DFT results

* Co$_8$LaCa$_7$N$_8$ in P$\bar{4}$m2, no. 115, double counting: fixed, bands: r2scan, kelvin: 300: r2SCAN+DMFT at 300 K with a fixed double counting, paramagnetic energy gap from paramagnetic DMFT 0.0 eV, maximum persistent local magnetic moment along one axis in the paramagnetic state (DMFT) 0.73 Bohr magnetons, largest DMFT instantaneous local moment m$_{inst}$ along the spin quantisation axis 1.59 Bohr magnetons
* CoNi5 in F-43m, double counting: fixed, bands: r2scan, kelvin: 600: r2SCAN+DMFT at 600 K with a fixed double counting, paramagnetic energy gap from paramagnetic DMFT 0.0 eV
* In$_{11}$Ni$_2$Co$_5$ in F222, no. 22, double counting: fixed, bands: pbesol, kelvin: 600: PBEsol+DMFT at 600 K with a fixed double counting, paramagnetic energy gap from paramagnetic DMFT 0.0 eV, ratio of the DMFT effective mass to the band mass 2.12, electronic specific heat coefficient γ per formula unit from dynamical mean-field theory 110.2 mJ/(mol K²), maximum persistent local magnetic moment along one axis in the paramagnetic state (DMFT) 0.93 Bohr magnetons, largest DMFT instantaneous local moment m$_{inst}$ along the spin quantisation axis 1.61 Bohr magnetons
* V$_3$Te$_2$ in I4/mmm, no. 139: r2SCAN+DMFT at 600 K with a fixed double counting, paramagnetic energy gap from paramagnetic DMFT 0.0 eV, ratio of the DMFT effective mass to the band mass 1.30, electronic specific heat coefficient γ per formula unit from dynamical mean-field theory 11.9 mJ/(mol K²), largest DMFT instantaneous local moment m$_{inst}$ along the spin quantisation axis 1.92 Bohr magnetons, maximum persistent local magnetic moment along one axis in the paramagnetic state (DMFT) 0.23 Bohr magnetons
* VNb$_4$N$_6$ in P6$_3$22, no. 182, double counting: fixed, bands: pbesol, kelvin: 600: PBEsol+DMFT at 600 K with a fixed double counting, paramagnetic energy gap from paramagnetic DMFT 0.0 eV, ratio of the DMFT effective mass to the band mass 1.83, electronic specific heat coefficient γ per formula unit from dynamical mean-field theory 29.3 mJ/(mol K²), maximum persistent local magnetic moment along one axis in the paramagnetic state (DMFT) 0.93 Bohr magnetons, largest DMFT instantaneous local moment m$_{inst}$ along the spin quantisation axis 1.87 Bohr magnetons
* RhSrO$_3$ in Pnma, no. 62, double counting: following, bands: r2scan, kelvin: 600: r2SCAN+DMFT at 600 K, paramagnetic energy gap from paramagnetic DMFT 0.0 eV, ratio of the DMFT effective mass to the band mass 1.22, electronic specific heat coefficient γ per formula unit from dynamical mean-field theory 8.6 mJ/(mol K²), maximum persistent local magnetic moment along one axis in the paramagnetic state (DMFT) 0.23 Bohr magnetons, largest DMFT instantaneous local moment m$_{inst}$ along the spin quantisation axis 1.35 Bohr magnetons
* ZnCo$_2$ in P$\bar{3}$m1, no. 164, double counting: fixed, kelvin: 600: PBEsol+DMFT at 600 K with a fixed double counting, paramagnetic energy gap from paramagnetic DMFT 0.0 eV, ratio of the DMFT effective mass to the band mass 2.00, electronic specific heat coefficient γ per formula unit from dynamical mean-field theory 26.8 mJ/(mol K²), maximum persistent local magnetic moment along one axis in the paramagnetic state (DMFT) 0.70 Bohr magnetons, largest DMFT instantaneous local moment m$_{inst}$ along the spin quantisation axis 1.55 Bohr magnetons
* Fe$_7$Mo$_2$Ti$_4$ in R$\bar{3}$m, no. 166, double counting: fixed, bands: pbesol, kelvin: 600: PBEsol+DMFT at 600 K with a fixed double counting, paramagnetic energy gap from paramagnetic DMFT 0.0 eV, ratio of the DMFT effective mass to the band mass 1.89, electronic specific heat coefficient γ per formula unit from dynamical mean-field theory 115.6 mJ/(mol K²), maximum persistent local magnetic moment along one axis in the paramagnetic state (DMFT) 0.81 Bohr magnetons, largest DMFT instantaneous local moment m$_{inst}$ along the spin quantisation axis 1.97 Bohr magnetons
* NiHfSi in Pnma, no. 62, double counting: fixed, bands: pbesol, kelvin: 600: PBEsol+DMFT at 600 K with a fixed double counting, paramagnetic energy gap from paramagnetic DMFT 0.0 eV, ratio of the DMFT effective mass to the band mass 1.15, electronic specific heat coefficient γ per formula unit from dynamical mean-field theory 1.2 mJ/(mol K²), maximum persistent local magnetic moment along one axis in the paramagnetic state (DMFT) 0.02 Bohr magnetons, largest DMFT instantaneous local moment m$_{inst}$ along the spin quantisation axis 1.02 Bohr magnetons
* LiScMg2Cr4Si4 in Pm: r2SCAN+DMFT at 600 K with a fixed double counting, paramagnetic energy gap from paramagnetic DMFT 0.0 eV, largest DMFT instantaneous local moment m$_{inst}$ along the spin quantisation axis 3.39 Bohr magnetons
* Ni$_8$LiSi$_2$ in Immm, no. 71, double counting: fixed, bands: pbesol, kelvin: 600: PBEsol+DMFT at 600 K with a fixed double counting, paramagnetic energy gap from paramagnetic DMFT 0.0 eV, ratio of the DMFT effective mass to the band mass 1.45, electronic specific heat coefficient γ per formula unit from dynamical mean-field theory 24.2 mJ/(mol K²), maximum persistent local magnetic moment along one axis in the paramagnetic state (DMFT) 0.14 Bohr magnetons, largest DMFT instantaneous local moment m$_{inst}$ along the spin quantisation axis 1.00 Bohr magnetons
* FeGa in P4/mmm, double counting: fixed, kelvin: 600: r2SCAN+DMFT at 600 K with a fixed double counting, paramagnetic energy gap from paramagnetic DMFT 0.0 eV, maximum persistent local magnetic moment along one axis in the paramagnetic state (DMFT) 1.38 Bohr magnetons, largest DMFT instantaneous local moment m$_{inst}$ along the spin quantisation axis 2.13 Bohr magnetons
* HfZrFe4 in F-43m, double counting: fixed, bands: r2scan, kelvin: 600: r2SCAN+DMFT at 600 K with a fixed double counting, paramagnetic energy gap from paramagnetic DMFT 0.0 eV, maximum persistent local magnetic moment along one axis in the paramagnetic state (DMFT) 0.81 Bohr magnetons, largest DMFT instantaneous local moment m$_{inst}$ along the spin quantisation axis 1.97 Bohr magnetons
* Mn$_2$Ti Laves phase, double counting: fixed, bands: r2scan, kelvin: 600: r2SCAN+DMFT at 600 K with a fixed double counting, paramagnetic energy gap from paramagnetic DMFT 0.0 eV, maximum persistent local magnetic moment along one axis in the paramagnetic state (DMFT) 0.67 Bohr magnetons, largest DMFT instantaneous local moment m$_{inst}$ along the spin quantisation axis 2.16 Bohr magnetons
* CoFe$_4$B$_3$ in I4/mcm, no. 140, double counting: fixed, bands: r2scan, kelvin: 600: r2SCAN+DMFT at 600 K with a fixed double counting, paramagnetic energy gap from paramagnetic DMFT 0.0 eV
* Mn$_4$Ti$_4$N in R$\bar{3}$m, no. 166, double counting: fixed, bands: r2scan, kelvin: 600: r2SCAN+DMFT at 600 K with a fixed double counting, paramagnetic energy gap from paramagnetic DMFT 0.0 eV, ratio of the DMFT effective mass to the band mass 1.35, electronic specific heat coefficient γ per formula unit from dynamical mean-field theory 28.3 mJ/(mol K²), maximum persistent local magnetic moment along one axis in the paramagnetic state (DMFT) 0.39 Bohr magnetons, largest DMFT instantaneous local moment m$_{inst}$ along the spin quantisation axis 2.00 Bohr magnetons